Simulation summary

MACE-MPA-0 (machine-learned potential) run on stannite-type Cu2HgSiTe4, (001)-plane biaxial strain: -2.4% finished: strain energy per atom = 5.770 meV per atom, direction-averaged in-plane stress σip (positive for tension) = -1.342 GPa